- cubic hafnium nitride (Fm-3m), P trapped at a vacancy of Hf, P coordinated by 1 N, vacancy formation energy included, P referenced to P2 gas and removed Hf to elemental Hf: DFT-r2SCAN (remark: not checked against measurements) energy of solution ΔE_sol (ZPE not included) 4.13 eV, heat of solution with zero-point correction 4.17 eV
- 4H-silicon carbide (P63mc), Mg substituting for Si adjacent to a H interstitial, most stable geometry for each charge state: DFT-HSE06 (remark: not checked against measurements) (+1/0) charge transition level above the VBM at -1.5% hydrostatic volume change 0.292 eV, (+1/0) charge transition level above the VBM at +1.5% hydrostatic volume change 0.259 eV, (+1/0) charge transition level above the VBM at -2% biaxial strain in the (001) plane 0.200 eV, (+1/0) charge transition level above the VBM at +2% biaxial strain in the (001) plane 0.186 eV, defect level E(+1/0) − E_v in the most stable orientation, uniaxially stressed along [100] to -1% strain 0.190 eV, defect level E(+1/0) − E_v in the most stable orientation, uniaxially stressed along [100] to +1% strain 0.214 eV
- metal-ferroelectric-metal stack of (001)-oriented P4mm PbZr0.5Ti0.5O3 and Au(001) electrodes at zero bias, 16 cation planes thick, ending in (Zr,Ti)O2 below and PbO above, ordered alloy, fcc Au strained to fit the film, abrupt single-domain model, polarized toward the top interface: PBEsol on r2SCAN+rVV10 geometries (remark: the same calculation in HSE06 missed its lab check; sensitive to the k-mesh) n-type SBH (polarization away from the interface) 1.72 eV, Φ_n (P pointing toward the interface) 0.74 eV, E_F − E_V at the interface that the polarisation points away from 0.69 eV, E_F − E_V at the interface that the polarisation points towards 1.67 eV
- β-silicon nitride, Ir interstitial, charge +2, spin 1/2, about Ci symmetry, nucleus: N with 3 Si at 1.78 to 1.81 Å and 1 Ir at 2.26 Å, 2.26 Å from the atom with the most spin, mean of 2 alike: DFT-HSE06 isotropic ¹⁴N hfcc 2.00 MHz, ¹⁴N anisotropic hyperfine constant b (A∥ = a + 2b) 0.34 MHz, quadrupolar coupling constant C_Q for nitrogen-14 0.84 MHz, EFG asymmetry parameter η 0.50, N↑ − N↓ in the atom's Voronoi cell 0.002 electrons, PAW-sphere s spin population of the atom 0.001 electrons
- pristine Mo(110), band of the antisymmetric deformation of CH3 bonded to Mo and Si (mixed with the umbrella of CH3 bonded to N; the higher in wavenumber of 2 such; 2 modes per cell) at the reacting site after the step SiMe3(NMe2) → SiMe3* + NMe2*, 1.1 nm² surface cell: DFT-PBEsol (remark: not checked against measurements; the product may have lower forms) infrared intensity I_⊥ (per cell, field perpendicular to the surface plane) 2.0 km/mol
- OH-terminated amorphous SiO2 (4.1 OH nm⁻²), band of the C-C stretch of CH2 bonded to C and Si (mixed with the C-C stretch of CH3 bonded to C; one mode per cell) at the reacting site after the step O-H* + Si(nPr)Cl3 → O-Si(nPr)Cl2* + HCl, 1.5 nm² surface cell: rev-vdW-DF2 (remark: not checked against measurements; one small patch, and a learned potential made the glass; the product may have lower forms) infrared intensity I_⊥ (per cell, field perpendicular to the surface plane) 10 km/mol
- Ru(0001), with a quarter layer of O in hcp hollows (2×2), gain peak (mostly the symmetric C-H stretch of CH3 bonded to O) in the infrared difference spectrum (after less before, reacting groups only, field normal to the surface, 20 cm-1 line width) of the step MeOH → OMe* + H* (MeOH dissociates at a bond to H), 1.0 nm² surface cell: r2SCAN+rVV10 (remark: such values missed their lab check in r2SCAN+rVV10; the product may have lower forms) ω_harm 3007 cm^-1
- Si diffusion along the Σ = 9 (114)[1-10] symmetric tilt boundary in body-centered cubic W: DFT-r2SCAN (remark: this method missed its lab check) Si–V pair migration energy along [1-10] (W sites) 2.04 eV, Si–V pair migration energy along [22-1] (W sites) 3.25 eV, diffusion barrier of the Si interstitial or interstitialcy along [1-10] 1.56 eV
- cubic diamond (carbon), Li interstitial, q = +1: HSE06 (partly with r2SCAN force constants) + T-matrix (remark: not checked against measurements; from a small supercell, whose images affect the defect strongly) lowest resonant phonon-scattering frequency, sharp or broad, from the scattering phase shifts 27 THz
- the aqueous equilibrium [Hf(C2H4NO2)(OH)5]²⁻ + C2H5NO2 ⇌ [Hf(C2H4NO2)2(OH)4]²⁻ + H2O, ligand, in any protonation state: glycinate: r2SCAN-D4/SMD//B3LYP-D4 with 12 explicit outer waters (remark: not checked against measurements, and ωB97M-V/SMD's mean absolute error on binding constants is 2.5 log units) log K_eq at 25 °C -1.8
- gas-phase DEA channel MoCl5(py) + e⁻ → Cl⁻ + MoCl4(py), py: pyridine: B2GP-PLYP-D3(BJ)//ωB97X-D3(BJ) (remark: not checked against measurements) thermochemical threshold E_th(0 K) -1.48 eV
- orthorhombic strontium bismuth tantalate (Cmc21), Sb substituting for Sr, chemical potentials referenced to the elemental phases: DFT-HSE06 (remark: not checked against measurements) formation energy at the VBM for charge state +3 0.11 eV
- α-alumina (R-3c), F interstitial, defect charge +1, concentration 1e20 cm⁻³, carrier-phonon scattering not included: HSE06 (partly with r2SCAN force constants) + T-matrix and Boltzmann transport (remark: the same calculation in r2SCAN missed its lab check on dopants that give free carriers; the defect's scattering is probably a little low; may not be converged in the phonon mesh) κ_L (⊥ c, 300 K) 27.4 W m⁻¹ K⁻¹, c-axis lattice thermal conductivity κ_L at 300 K 29.7 W m⁻¹ K⁻¹
- atomic I adsorbed on Ni/Si-terminated NiSi(111) precovered with 6.9 Cl per nm², 1.16 nm² cell: rev-vdW-DF2 q_Bader(ads) -0.18 e, ΔΦ (after minus before adsorption) -0.13 eV, highest adsorbate normal-mode frequency (harmonic approximation) 124 cm^-1
- otherwise clean (110) surface of GaAs subjected to −1.5% strain in the surface plane, reaction CH3* + H* → CH4(g) (recombinative desorption) at two bonded surface atoms (Ga-CH3 and As-H), 1.31 nm² supercell: r2SCAN+rVV10 ZPE contribution to the activation energy -0.07 eV, zero-point energy correction to the reaction energy to the separated products 0.03 eV
- cubic iridium (Fm-3m), randomly placed Ge atoms on Ir sites, concentration of 12.0 per 100 host sites, no thermal vibrations, isotropic average: LDA + Kubo-Greenwood on PBEsol geometries ρ_0 55.1 μΩ cm, specific residual resistivity of the defects ρ_0/c 4.6 μΩ cm per % of sites
- Cu_i at the (11-21) twin boundary in WC-type TaN, lowest-energy interstitial site, one solute atom per 0.66 nm²: DFT-r2SCAN (remark: not checked against measurements) ΔE_seg (bulk interstitial reference in TaN, negative = segregation favored) -3.64 eV
- β-gallium oxide (C2/m), Gd substituting for Ga, neutral defect on the octahedrally coordinated Ga site: r2SCAN + T-matrix (remark: not checked against measurements) lowest resonant phonon-scattering frequency, sharp or broad, from the scattering phase shifts 1.9 THz
- gas-phase protolysis Pt(CH3)2(cod) + (CH3)3CNH2 → Pt((CH3)3CNH)(CH3)(cod) + CH4, cod: 1,5-cyclooctadiene: PBE0-D3(BJ)//ωB97X-D3(BJ) (remark: the same calculation in ωB97M-V missed its lab check on activation energies) Δ‡H at 298 K (singlet PES, referenced to separated reactants) 149.6 kJ mol⁻¹
- N replacing O near the interface of an amorphous HfO2 layer on amorphous InGa3Zn2O8, distance to interface 1 = 1.9 Å, in a-HfO2, nearest neighbors 3 × Hf, 1 × Zn: DFT-r2SCAN (remark: one site in one model; includes a wider rearrangement of the stack; the same calculation in HSE06 missed its lab check) effective correlation energy U_eff at charge state +1 0.67 eV, effective correlation energy U_eff at charge state 0 -0.64 eV
- the reaction Ru(EtCp)2* → Ru(cyclo[C(CHCH3)CHCHCHCH])(EtCp)* + H* on Al-terminated RuAl(100) precovered with 13.6 H per nm², 1.61 nm² cell: optB88-vdW//rev-vdW-DF2 (remark: the same calculation in rev-vdW-DF2 missed its lab check on clean surfaces' barriers; any barrier to entering the layer is left out) E_a,app (from the gas-phase reactant) -0.72 eV
- a Ge vacancy near the interface of SiO2 on Ge(001), 3.4 Å into the Ge from interface 1, at a site bonded to 4 Ge, Fermi level at the VBM of Ge, against Ge: DFT-HSE06 (remark: one site in one model; not checked against measurements) defect formation energy in charge state -4 5.21 eV
- amorphous InGaZnO4 of low density (5.24 g/cm³), O atom (bonded to 1 In, 1 Ga and 1 Zn; 3.13 Å from the defect) at an O vacancy with one H 2.8 Å away (charge -1; as H on metal; the missing O was bonded to 2 Ga and 2 Zn; the metals nearest to the vacant site are Ga at 1.5 Å, Ga at 1.6 Å, Zn at 2.5 Å, Zn at 2.8 Å and Ga at 3.6 Å): DFT-r2SCAN (remark: not checked against measurements; a learned potential made the glass; metals trap two of the electrons, and in HSE06 such forms are almost never as stable as charge +1; without the cell's charged background, about 0.2 eV higher per unit of positive charge; with the core hole its sign may differ) O 1s BE shift (initial state only) vs. mean O BE of the defect-free film -0.29 eV, O 1s binding energy shift in the initial-state approximation, relative to the same atom without the defect -0.39 eV
- amorphous In-Ga-Zn-O (In:Ga:Zn = 2:3:1), O atom (bonded to 3 In and 1 Zn; 3.02 Å from the defect) at an O vacancy holding one H (charge +1; as H on metal; the missing O was bonded to 2 In and 2 Ga; nearest metals Ga at 1.9 Å, In at 2.3 Å, Ga at 2.5 Å, In at 2.8 Å and Ga at 3.6 Å): LAK on r2SCAN geometries (remark: such values missed their lab check; a learned potential made the glass) oxygen-17 quadrupolar coupling C_Q -2.67 MHz
- amorphous Si2N2O with 1.7 NH2, 3.4 OH and 3.4 NH per nm², band of the Si-N stretch of NH2 bonded to Si (2 modes per cell), 1.2 nm² cell: DFT-PBEsol (remark: one small patch, and a learned potential made the glass) bond length averaged over the stretching bonds 1.714 Å
- amorphous GaZnO_x (Ga/Zn = 2/1), O atom (bonded to 3 Ga; 2.80 Å from the defect) at an O vacancy with one H 3.6 Å away (charge -1; as H on metal; the missing O was bonded to 2 Ga and 1 Zn; the metals nearest to the vacant site are Ga at 1.5 Å, Ga at 1.6 Å, Zn at 2.1 Å, Ga at 3.2 Å and Ga at 3.2 Å): LAK on r2SCAN geometries (remark: such values missed their lab check; a learned potential made the glass; metals trap two of the electrons; includes a lasting rearrangement of the glass) oxygen-17 quadrupolar coupling C_Q 5.36 MHz
- ZnF2(110) surface, ligand transfer F* + AlCl3 → Cl* + AlFCl2, which hands Cl to a top Zn atom (originally bonded to 5 F), 1.65 nm² supercell: HSE06-D3(BJ)//r2SCAN+rVV10 (remark: not checked against measurements) adsorption energy of the unreacted molecule (negative = exothermic) -2.73 eV, reaction energy from the separated reactants to the separated products -0.45 eV
- bimolecular gas-phase abstraction step CH3 + W(CH3)6 → CH4 + W(CH2)(CH3)5: ωB97X-D3(BJ) length of the newly formed C–H bond in the second product 1.10 Å, Mayer bond order between the newly bonded C and H atoms in the second product 1.00, Hirshfeld (stockholder) charge on the second product's C atom -0.17 e
- HfO2/SiO2/Si0.5Ge0.5(001) (channel strained to Si), O atom (bonded to 3 Hf at 2.00 to 2.22 Å; 4.5 Å into the amorphous HfO2 from the SiO2/HfO2 interface nearest the channel's upper face) in a stack: r2SCAN ΔSCF on HSE06 geometries (remark: atoms' shifts narrowly missed their lab check; one small model of the interface; the alloy is an ordered stand-in; a final state kept from drawing electrons into an empty level; includes this model's interface dipole) ΔE_B(O 1s) relative to the average inside the amorphous SiO2 on the upper channel face -1.09 eV
- amorphous In-Ga-Zn-O (In:Ga:Zn = 5:1:6), Zn atom (bonded to 5 O; 3.76 Å from the defect) at an O vacancy holding one H (charge +1; as H on metal; the missing O was bonded to 3 In; nearest metals In at 2.1 Å, In at 2.3 Å, In at 2.5 Å, Zn at 3.4 Å and In at 3.5 Å): LAK on r2SCAN geometries (remark: such values missed their lab check; a learned potential made the glass) QCC C_Q for Zn-67 15.9 MHz
- Si(100)-(2×1), with one NH2 and one H on each dimer, and every NH2 on the same side of the row, band of the twist of CH2 bonded to C and N (mixed with the wag of CH2 bonded to C and N; 3 modes per cell) at the reacting site after the step N-H* + Hf(NEtMe)4 → N-Hf(NEtMe)3* + HNEtMe, 1.2 nm² cell: r2SCAN+rVV10 (remark: the product may have lower forms) contribution of the assigned motion to the band 59 %
- bare (-111) surface of monoclinic HfO2, I atom (in I3Ti; bonded to Ti) of reacted TiI4 (split into I3Ti (on Hf and O) and I (on Hf)), θ = 0.76 nm⁻²: r2SCAN ΔSCF on r2SCAN+rVV10 geometries (remark: not checked against measurements; other products may be lower) core-level I 3d5/2 binding-energy shift (relative to I bonded to Ti in gaseous titanium tetraiodide) -2.02 eV, initial-state part of the I 3d5/2 shift (relative to I bonded to Ti in gaseous titanium tetraiodide) -1.06 eV, final-state (screening) part of the I 3d5/2 shift (relative to I bonded to Ti in gaseous titanium tetraiodide) -0.96 eV